Computed values

Ti2GeO6 (space group P42/mnm) was studied in r²SCAN, where its density equals 4.85 g/cm³, its energy above competing phases equals 34 meV/atom and its cohesive energy equals 6.16 eV/atom.

ZrZnK2Se3S (space group Cm) was studied in r²SCAN, where its shear modulus equals 20 GPa and its Young's modulus equals 52 GPa.